DFT results

At the r²SCAN+SOC level, HfSc₂S₄ (space group Cmmm, orthorhombic) shows a density of states within about 0.4 eV of the Fermi energy of 0.421 states/eV per atom.
At the optB88-vdW level, a substitutional vanadium impurity at the Cr site in SnRu₂Cr (space group R3̄m, rhombohedral) (1 in every 8 substituted) (remark: doubtful: the average over energy may be far from the value at the Fermi level itself, and can even change the other way) shows a density of states within about 0.4 eV of the Fermi energy of 0.668 states/eV per atom.
At the HSE12s level, Ti2TaZn6 (space group P6/mmm) shows a density of states within about 0.4 eV of the Fermi energy of 0.469 states/eV per atom.
At the HSE06 hybrid DFT level, AlCr₈Ta₂Hf (space group P3m1, trigonal) shows a density of states within about 0.4 eV of the Fermi energy of 0.476 states/eV per atom.
According to HISS, Bi₃Pt₂Te (space group P3̄, trigonal) has a density of states within about 0.4 eV of the Fermi energy of 0.362 states/eV per atom.
At the optPBE-vdW level, MnCuTe₂ (space group P4̄m2, tetragonal) shows a density of states within about 0.4 eV of the Fermi energy of 0.447 states/eV per atom, a spin polarisation near the Fermi level of 73.20 % and a highest spin magnetic moment among all atomic sites of 3.911 μB.
At the DFT (PBEsol) level, MnFe3Pt2Al6 (space group I4mm) shows a density of states within about 0.4 eV of the Fermi energy of 0.673 states/eV per atom, a spin polarisation near the Fermi level of -40.85 %, a highest spin magnetic moment among all atomic sites of 1.624 μB and a formation energy referenced to the P4/mmm phases of Fe₂PtAl₃ and Mn₂PtAl₃ of 5.330 meV atom⁻¹.
According to HSE06 hybrid DFT, a substitutional Mg impurity at the Ti site (Mg_{Ti}) (site 2 of 2) in D024 Pd₃Ti (space group P6₃/mmc, hexagonal) (1 in every 12 substituted) has a density of states within about 0.4 eV of the Fermi energy of 0.130 states/eV per atom.
At the DFT (PBEsol) level, a substitutional Pd impurity at the Pt site (Pd_{Pt}) (12-fold site) in Pt₃SrP (space group C2/m, monoclinic) (1 in every 18 substituted) shows a density of states within about 0.4 eV of the Fermi energy of 0.395 states/eV per atom.
According to DFT (PBEsol), a neutral vacant Nb site (Va_{Nb}) (site 1 of 3) in Nb₁₀Ge₇ (space group P3̄1m, trigonal) (supercell size: 34 atoms) has a density of states within about 0.4 eV of the Fermi energy of 0.523 states/eV per atom.
At the rMS-RPBEl level, Mg substituting for Zn in Ru2ZnAl3 (space group P4/mmm) (1 in 4) shows a density of states within about 0.4 eV of the Fermi energy of 0.312 states/eV per atom.
At the AM05 level, a substitutional Au impurity at the Rh site (Au_{Rh}) in Ni₄RhHf (space group F4̄3m, cubic) (1 in every 4 substituted) shows a density of states within about 0.4 eV of the Fermi energy of 1.207 states/eV per atom.